Compound  Space group  Functional  Remark  ΔEf [eV per atom]
InGaO3  Pnma  DFT-PBE  doubtful: it includes the strain energy of another functional's geometry  -1.70
HfTiN2  P-6m2  WC  doubtful: it includes the strain energy of another functional's geometry  -1.77
Pb2TiNbO6  P4/mmm  DFT (LDA)  -  -2.68
Pb2SnS2Se  P3m1  DFT-PBE  -  -0.51